CrNiC (Pmc2_1, orthorhombic) | r²SCAN | largest atomic moment: 1.52 μB | magnetisation: 0.00 T | size of the spin polarisation at Fermi level: 0.00 % | lead of parallel spins over the best other order: -100 meV per magnetic atom